Calculated properties

With PBE0-D3(BJ), we obtain for the gas-phase reaction Sb(OtBu)3 → Sb(OtBu)2 + OtBu (remark: not checked against measurements) a reaction enthalpy for bond cleavage at 298 K of 305.4 kJ mol⁻¹ and a ΔS_rxn at 298 K and 1 bar of 205 J/(mol K).

With RPBE//r2SCAN+rVV10, we obtain for the reaction Zn (adatom) + Ga (top layer) → Zn (top layer) + Ga (adatom) (an adatom's exchange into the top layer) on clean GaN(10-10) (1.32 nm² cell) (remark: not checked against measurements) an energy barrier of 1.22 eV and a barrier for the reverse reaction of 1.37 eV.

Calculations on interstitial C at the coincidence interface of tetragonal WSi2(110) with Ta-terminated WC-type TaN(0001) (one solute atom per 0.71 nm², matched at 4:9 surface cells, rotated by 0.2°, TaN strained by 3.1% and 2.3%) with r²SCAN (remark: not checked against measurements; an idealized interface, with no sites tried inside the TaN; the host has moments that may be an artifact; the conductor would break within itself first) yield a bulk-to-free-surface segregation energy of an interstitial solute, bulk WSi₂ to WSi₂ fracture surface (negative ⇒ segregation favoured) of -4.75 eV.

Calculations on CH3CH adsorbed on Mo(321) with rev-vdW-DF2 yield an adsorbate net charge from Bader charge analysis of -0.77 e, a Δφ on adsorption at 1.11 nm² per adsorbate of -0.28 eV and a harmonic ν_max of the adsorbate of 2986 1/cm.

With r2SCAN+rVV10, we obtain for a single NH₃ molecule on a suspended graphene membrane with one hydrogen-passivated pore (ten atoms of two fused rings removed, 8 edge sites, one H per site) (in its physisorption well) a d(COM–sheet mid-plane) of 1.83 Å, a lateral COM distance from the defect centre of 0.66 Å, an angle between the line from the molecule's N to the mean of its H and the normal that points away from the sheet of 2 degrees, a q_Bader(molecule) of 0.01 e, a nearest N–H distance (N in the molecule, H in the sheet) of 2.59 Å and a nearest N–C distance (N in the molecule, C in the sheet) of 3.42 Å.

Calculations on tetrakis(dimethylamido)hafnium adsorbed on a full inhibitor layer of ethanol (bound by EtOH → C2H5O* + ½ H2; 6.7 per nm²), less one molecule per cell, on W (110), bare (1.48 nm² cell, gas at 10 Pa) with transition-state theory on rev-vdW-DF2//r2SCAN+rVV10 (remark: not checked against measurements; its electronic state is in doubt; the reference layer relaxed to a lower form; with estimated vibrations) yield a log10 θ_eq of the intact molecule at 250 °C, neglecting reactions of -10.7.

Calculations on interstitial F at the coincidence interface of RuAl(110) with N-terminated TiN(111) (one solute atom per 1.64 nm², matched at 13:21 surface cells, rotated by 11.3°, TiN strained by 1.7% and -1.2%) with PBEsol (remark: the same calculation in r2SCAN missed its lab check; an idealized interface, with no sites tried inside the TiN; a lower, rearranged form isn't counted) yield a change in Griffith work of interfacial separation per solute atom (Rice-Wang, negative if embrittling), solute on the TiN fracture surface of -2.61 eV.

With r²SCAN, we obtain for a Zn atom (neighbours O at 1.93, 1.95, 1.95 and 2.29 Å; H at 1.75 Å; nearest metal Ga at 2.88 Å; 1.75 Å from the defect) at interstitial H (charge 0; as H on metal; nearest metals Zn at 1.8 Å, Ga at 2.2 Å, In at 2.5 Å, Ga at 3.2 Å and Ga at 3.4 Å) in amorphous In-Ga-Zn oxide (In:Ga:Zn = 2:3:1) (remark: a learned potential made the glass; the structure isn't a minimum in HSE06; the isotropic part lacks core polarization; this form is never the stable one in HSE06) a zinc-67 isotropic hyperfine constant of -35.9 MHz, a smallest-magnitude principal value of the ⁶⁷Zn hyperfine tensor of -23.3 MHz, a principal value of A(⁶⁷Zn) with the second-largest magnitude of -38.7 MHz and a principal ⁶⁷Zn hyperfine coupling constant of largest magnitude of -45.6 MHz.

Calculations on a B interstitial in tetragonal TiAl₃ (I4/mmm) (another low site, B next to 4 Al and 2 Ti, 1.91 Å from the nearest ideal Ti site) with r2SCAN+rVV10 on rescaled r2SCAN geometries (remark: not checked against measurements) yield a ZPE-uncorrected site energy measured from the r2SCAN-preferred boron site (coordination of 5 Al and 1 Ti) of 0.05 eV.

Calculations on the reaction MoOF4 → MoOF3* + F* at a full inhibitor layer of acetylacetone (enol) (bound by Hacac → C5H7O2* + ½ H2; 3.4 per nm²) on clean TiN(100) (1.78 nm² cell) with r2SCAN+rVV10 yield a d_TS(Mo–F), reacting atoms of 2.59 Å and a d_TS(F–Ti), reacting atoms of 1.98 Å.

Calculations on interstitial molecular O₂ in amorphous In-Ga-Zn-O with In:Ga:Zn of 2:1:1 (charge -1, as a superoxide ion, with O bonded to In at 2.40 Å, and O bonded to Zn at 2.11 Å, In at 2.30 Å) with r²SCAN (remark: a learned potential made the glass; in a larger cell the conduction band may take its electrons) yield a d(O–O) of 1.319 Å, a highest defect-mode frequency in the harmonic, fixed-host approximation of 1176 1/cm and a mean q_Bader of that O of -0.41 e.

Calculations on the surface step Ti(CH₃)Br₃* + H* → TiBr₃* + CH₄* on γ-TiAl(110) terminated by Al with harmonic transition-state theory on optB88-vdW//rev-vdW-DF2 (remark: the same calculation in rev-vdW-DF2 missed its lab check on barriers; a much lower path may exist) yield a log10 of the forward rate constant in s⁻¹ at 200 °C, per site at unit coverages of -2.1, a log10 of the forward rate constant in s⁻¹ at 300 °C, per site at unit coverages of 0.7, a log10 of the forward rate constant in s⁻¹ at 400 °C, per site at unit coverages of 2.6 and a log10 of the site-normalized backward rate constant in s⁻¹ at unit coverages, 300 °C of -0.8.

With r2SCAN+rVV10, we obtain for the reaction NH3(g) → NH2* + H* (dissociative adsorption; NH2 goes to the Al atom and H to the N atom) at two bonded surface atoms (bare Al and bare N) on bare GaN(101̄0) surface (1.32 nm² cell) (remark: this method missed its lab check on barriers) an activation barrier relative to the adsorbed state of 0.82 eV and a transition-state energy relative to the separated reactants of -1.20 eV.

With binary-encounter-Bethe (BEB) theory on Hartree-Fock orbitals with an ωB97M-V threshold, we obtain for gaseous RhCp(CO)(PH3) (name: carbonyl(cyclopentadienyl)(phosphine)rhodium) (remark: not checked against measurements; Hartree-Fock's electronic state may differ from DFT's) a 50 eV total electron ionisation (EI) cross-section of 21.8 Å², a 70 eV total electron ionisation (EI) cross-section of 23.1 Å², a 100 eV total electron ionisation (EI) cross-section of 22.7 Å², a 200 eV total electron ionisation (EI) cross-section of 18.3 Å², a 500 eV total electron ionisation (EI) cross-section of 10.9 Å² and a 1000 eV total electron ionisation (EI) cross-section of 6.62 Å².

Calculations on Zr single atom + V_S(top) in free-standing 1H-TaS₂ monolayer with r2SCAN+rVV10 on rev-vdW-DF2 geometries (remark: this method missed its lab check; noisy, as this method makes the sheet falsely magnetic) yield an E_sheet + E_free atom − E_sheet+atom at the most stable site of 6.34 eV, an energy at the penetration transition state, referenced to the free atom of -4.12 eV, a most favourable site energy, adatom on the perfect sheet taken as zero of 0.45 eV and a ΔE_TS for passing through the sheet (ref. adatom on pristine sheet) of 2.67 eV.

With LDA, we obtain for In,Ta-codoped polar orthorhombic HfO₂ (Pca2₁) with 12.5% In and 12.5% Ta on the cation sites (stress-free, one quasi-random Hf24In4Ta4O64 cell, uniform polarization reversal with the polar and spacer layers swapping roles) (remark: not checked against measurements) an energy barrier for polarization reversal of 93.8 meV per formula unit, an energy of the switched state relative to the initial state, with the dopant sites unchanged of -0.4 meV per formula unit and a half of the polarisation reversal 2P_s along the c-axis of 56.4 μC/cm².

With PBEsol, we obtain for Rh_3/ZnO(101̄0) (wurtzite, bare surface) (lowest form found, unreacted with the surface) (remark: the same calculation in r2SCAN+rVV10 missed its lab check; rests on an intact structure that is metastable against reacting with the surface) a detachment energy of one atom to an isolated adatom of 2.26 eV.

Calculations on a C atom (in a molecule with no bond to the surface; bonded to 3 H and C; one of 3 alike) of intact adsorbed (3-aminopropyl)triethoxysilane on (101)-oriented α-cristobalite SiO₂ with a single-silanol surface concentration of 4.9 × 10¹⁴ cm⁻² (coverage 0.61 per nm²) with r2SCAN on r2SCAN+rVV10 geometries yield a Bader charge on C in the ground state of -0.01 e, a C Bader charge (core-hole state, incl. hole charge) of -1.12 e, a change in adsorbate Bader electron population from the ground state to the core-hole state (overestimates electron transfer) of 0.04 and a max–min spread in initial-state C 1s chemical shifts among like atoms of 0.42 eV.

With detailed balance with unit sticking on r2SCAN+rVV10//rev-vdW-DF2, we obtain for CH₃CH(CH₃)OH_ads on rhodium (111) (remark: the same calculation in rev-vdW-DF2 missed its lab check on binding energies; the slab's lower magnetic state isn't used) a log10 of the thermal desorption rate constant k_des in s⁻¹ at 200 °C of 6.1, a log10 of the thermal desorption rate constant k_des in s⁻¹ at 300 °C of 7.9 and a log10 of the thermal desorption rate constant k_des in s⁻¹ at 400 °C of 9.1.

Calculations on a C interstitial in Si (charge -1, spin 1/2, about Cs symmetry, nucleus: C with 3 Si at 1.76 to 1.81 Å, part of the defect, 1.76 Å from the atom with the most spin) with PBEsol on HSE06 geometries yield a Voronoi atomic spin population ρ of 0.010 electrons.

Calculations on the reaction P=O + NH3 → P(NH2)-OH of one molecule with one P=O bond in borophosphosilicate glass (Si₂₈B₆P₄O₇₅, B:P:Si = 3:2:14) (at one 1.45 Å bond picked as typical, with the attacked P bonded to O at 1.45, O at 1.56, O at 1.57 and O at 1.58 Å, and the double bond's O to 1 P) with r2SCAN on r2SCAN+rVV10 geometries (remark: the same calculation in r2SCAN+rVV10 missed its lab check on reaction energies; the glass is a bond-switching model) yield an overall reaction energy from the free gas molecule and guest-free glass to the product (negative if downhill) of 0.80 eV.

With ωB97M-V without VV10//ωB97X-D3(BJ), we obtain for gaseous Re(OH)3 (name: trihydroxorhenium) a permanent dipole moment (PDM) of 1.14 D.

With r2SCAN on HSE06 geometries, we obtain for B on Si's site next to a vacancy of N in beta-Si3N4 (P63/m) (charge +1, spin 1/2, on the N site with 3 Si at a mean 1.73 Å, about Cs symmetry, nucleus: Si with 4 N at 1.72 to 1.75 Å, 2.98 Å from the atom with the most spin, mean of 2 alike) (remark: this charge is never the stable one) a Voronoi atomic spin population ρ of 0.004 electrons.

Calculations on the reaction TiCl4* → TiCl3* + Cl* on Si/Ti-terminated C54-TiSi2(131) (axes a < b < c) with RPBE//rev-vdW-DF2 (remark: the saddle has no imaginary mode on a rigid slab; it probably has a faster way to split; the top lies below the separated reactants or products) yield an E_a from the adsorbed reactant of -0.05 eV and a transition-state energy referenced to the vapour-phase reactant of -1.59 eV.